Pb5S2SeTe2 [Imm2], (010) surface, 12.4 Å film
functional: DFT (r2SCAN)
electron affinity (EA): 3.22 eV